hybrid DFT (HSE06) predicts that Sr2Rh3AgSb4 in P-4m2, No. 115 has a D(E) averaged from about 0.4 eV below to about 0.4 eV above E_F of 0.406 states/eV per atom, a Voigt–Reuss–Hill shear modulus of 26.98 GPa, a VRH-averaged elastic modulus E of 73.77 GPa, an elastic tensor component C11 of 144.4 GPa, an elastic tensor component C12 of 50.82 GPa and an elastic tensor component C13 of 77.73 GPa.
vdW-DF2 predicts that the neutral hydrogen interstitial (H_{i}) in MgHfRhGa in F-43m, No. 216 (vs. pure elements, 32 atoms/cell) (remark: doubtful: it includes the strain energy of another functional's geometry) has a formation energy of 0.5 eV.
r2SCAN+SOC predicts that Rh3Ga2Al2 in R-3m has a D(E) averaged from about 0.4 eV below to about 0.4 eV above E_F of 0.395 states/eV per atom.
PET-OMAD-S (machine-learned potential) gives Sc3BiTe2 in I4/mmm, No. 139 a bulk modulus B_0 of 71 GPa.
DFT-PBEsol predicts that Pb3TeO4I2 in Amm2 (remark: without LO-TO splitting) has a highest Γ-point phonon frequency of 560 1/cm.
r2SCAN+SOC gives the Y3PtPd2In3(10-10) surface in P-62m, No. 189 (19.7 Å slab) an electron work function of 3.4 eV.
SevenNet-0 (machine-learned potential) predicts that AlBN2 in Pc has a cell volume per atom of 9 Å³ per atom.
DFT-PBEsol gives the CaScSe2(10-10) surface in R-3m, No. 166 (4.5 Å slab) a D(E) averaged from about 0.2 eV below to about 0.2 eV above E_F of 0.750 states/eV per atom.
rVV10 gives a 2D slab of NbW2S5Te in Cm, No. 8 (1L) a cleavage energy of 0.5 J/m^2.
HISS predicts that the (10-10) surface of Nb2V3Al in P63/mmc (12.7 Å film) has an electron work function of 4.0 eV.
sX-LDA gives the InSbTe2(11-20) surface in R3m, No. 160 (4.3 Å slab) an E_vac − E_CBM of 3.9 eV.
HISS predicts that the Ti4N3(100) surface in I4/mmm, No. 139 (10.4 Å slab) has a calculated bandgap of 0.0 eV.
hybrid DFT (HSE06) predicts that the SrH4N2(110) surface in I41/amd, No. 141 (9.6 Å slab) has an ionization energy of 5.1 eV.
DFT-PBEsol gives a substitutional nitrogen impurity at the oxygen site (N_{O}) (5-fold site) in Rb3FeO3 in C2/m, No. 12 (site fraction 1/12) a cell spin magnetic moment of 1 μ_B and a max. atomic spin moment m_s of 3.371 μ_B.
HSE12+SOC gives a 2D slab of HgB2C8N8 in P-3m1, No. 164 (1L) an E_vac − E_CBM of 4.0 eV.
hybrid DFT (HSE06) predicts that Na2AuSn3 in P63/mmc, No. 194 (remark: doubtful: it includes the strain energy of another functional's geometry) has a formation energy from the elements of -0.3 eV per atom.